Calculated properties

Within HSE06, Y$_{3}$Pd$_{2}$Mg [P4/mmm] is found to have an electronic DOS in a window of about ±0.4 eV centered on the Fermi energy of 0.573 states/eV per atom.